Calculated properties

* cubic RuSi (Pm-3m), carbon at an interstitial site (C_i), C at its preferred site, with 2 Si and 4 Ru in its coordination shell: DFT-r2SCAN smallest ħω of the three localized C modes in a rigid host lattice 73 meV, intermediate ħω of the three localized C modes in a rigid host lattice 73 meV, highest vibrational mode energy ħω of C (host atoms fixed) 112 meV
* methylated a-SiO2 representing SiOCH, with surface densities of 2.8 nm⁻² for Si-CH3 and 1.4 nm⁻² for OH, tricarbonyl(trimethylenemethane)ruthenium adsorbed, A = 1.45 nm² per cell: transition-state theory on optB88-vdW//r2SCAN+rVV10 (remark: not checked against measurements; one patch of a glass that a learned potential made; the slab may have a lower form) Arrhenius activation energy of molecular desorption at 250 °C 0.67 eV, log10 k_des (k_des in s⁻¹) for desorption of the intact molecule at 150 °C 9.5, log10 k_des (k_des in s⁻¹) for desorption of the intact molecule at 250 °C 11.0, log10 k_des (k_des in s⁻¹) for desorption of the intact molecule at 350 °C 12.0, log10 k_des (k_des in s⁻¹) for desorption of the intact molecule at 450 °C 12.7
* β-Si3N4 (P63/m), interstitial Mg, charge +2, no free-carrier scattering, 1e20 defects/cm³, averaged over directions: PBEsol (partly with r2SCAN force constants) + T-matrix and Boltzmann transport (remark: the same calculation in r2SCAN missed its lab check on dopants that give free carriers; the defect's scattering is probably a little low; this method makes the pure crystal's conductivity far too high; rough, as an atom is too loosely held to be harmonic) κ_ph at T = 200 K 176 W/(m K), κ_ph at T = 400 K 85.9 W/(m K), κ_ph at T = 600 K 55.9 W/(m K)
* the reaction CH2CH* → CH2* + CH* on Si-terminated Mo3Si(110): harmonic transition-state theory on r2SCAN+rVV10//rev-vdW-DF2 (remark: the same calculation in rev-vdW-DF2 missed its lab check on barriers) log₁₀ of the forward rate constant k_f (s⁻¹) at 200 °C 0.7, log₁₀ of the forward rate constant k_f (s⁻¹) at 300 °C 2.9, log₁₀ of the forward rate constant k_f (s⁻¹) at 400 °C 4.4, log₁₀(k_−1/s⁻¹), reverse step, per site with θ = 1 for each reacting adsorbate, T = 300 °C 5.6
* amorphous Al2O3 with 7.2 OH per 100 Å² of surface, reaction O-H* + Ru(tmm)(CO)3 → O-Ru(CO)3(tmm·H)* (Ru(tmm)(CO)3 = tricarbonyl(trimethylenemethane)ruthenium), A = 1.11 nm² per cell: ωB97M-V//r2SCAN+rVV10 (remark: r2SCAN+rVV10 missed its lab check on barriers; a lower path may exist; one patch of a glass that a learned potential made; the slab has a lower form) reaction barrier from the adsorbed state 1.19 eV, transition-state level, with the zero of energy at the separated reactants 0.39 eV
* Br-covered Al(111) at a coverage of 1.2 Br atoms/nm², starting from the clean surface, reaction Br(g) → Br(surface), surface area of 0.83 nm² per cell: r2SCAN+rVV10 (remark: this method missed its lab check) mean reaction energy between zero coverage and this coverage -3.06 eV
* hydroxylated (-111) surface of monoclinic ZrO2 with 4.5 bridging OH groups per nm², surface Zr atom (bonded to 6 O, and to Cl of the adsorbate; 1.5 Å below the adsorbate-free surface's top heavy atom; one of 2 alike) beside the adsorbed product of the step O-H* + HfCl4 → O-HfCl3* + HCl, coverage = 0.75/nm2: r2SCAN on r2SCAN+rVV10 geometries (remark: the product may have lower forms) Bader charge on Zr in the ground state 2.65 e, Bader charge of Zr with the core hole (hole charge included) 2.69 e, range (max − min) of Zr 3d5/2 shifts over like atoms in the initial-state approximation 0.27 eV
* (COF)2 → OCFCO + F (gas phase), parent molecule: oxalyl fluoride: B2GP-PLYP-D3(BJ)//ωB97X-D3(BJ) (remark: not checked against measurements) bond dissociation energy at 0 K 4.85 eV